First-principles data

We ran DFT-r2SCAN on Mo3Al2C (P4132) (+1.6% uniaxial strain along [111], other dimensions held) (remark: doubtful: a reported test of magnetic order or of stability may not show what is said of it) and found that its longest distance from Al to its first shell of neighbours is 2.987 Å.

We ran DFT-r2SCAN on monoclinic Ag₂Cu₃Al₅ (Cm) (-0.8% biaxial strain in the (100) plane) and found that its longest distance from Al to its first shell of neighbours is 3.258 Å and its strain normal to the (100) plane is 0.604 %.

When Ag5Al6 (Immm) is calculated with DFT-PBEsol, the longest distance from Al to its first shell of neighbours is 3.313 Å.

We ran DFT-r2SCAN on orthorhombic Ag₅Pd₃Al (Imm2) and found that its longest distance from Al to its first shell of neighbours is 2.926 Å.

We ran HSE06+D3 on InAlSe3 (Cmc21) (+1.5% biaxial strain in the (010) plane) and found that its longest distance from Al to its first shell of neighbours is 2.434 Å and its strain normal to the (010) plane is -1.129 %.

We ran DFT-r2SCAN on orthorhombic Al₃B₄P₅As₂ (Imm2) (+1.5% biaxial strain in the (010) plane) and found that its longest distance from Al to its first shell of neighbours is 2.403 Å and its strain normal to the (010) plane is -0.578 %.

When orthorhombic Ir₂Rh₄Al₃Ga₃ (Pmmm) (+1.6% uniaxial strain along [100]) is calculated with DFT-r2SCAN, the longest distance from Al to its first shell of neighbours is 2.604 Å and the mean transverse strain is -0.607 %.

When Ga2Al2NP3 (Cm) (-1% biaxial strain in the (100) plane) is calculated with DFT-HSE06, the longest distance from Al to its first shell of neighbours is 2.056 Å and the strain normal to the (100) plane is 0.461 %.